DFT results

With GGA-PBE, we obtain for CaTiO3 (space group P4mm) (remark: doubtful) a lattice constant c of 4.481 angstrom. Calculations on InAl$_4$GaN$_6$ (space group P3m1) (+2% biaxial strain in the (10-10) plane) with DFT-LDA yield a lattice constant c of 15.77 angstrom, a ρ$_{calc}$ of 4.543 g cm⁻³, an average nearest-neighbor distance of 1.920 angstrom, a min. In–1NN distance of 2.064 angstrom, a longest In bond length in the first coordination shell of 2.199 angstrom and a relative change in the (10$\bar{1}$0) interplanar spacing of -1.319 %.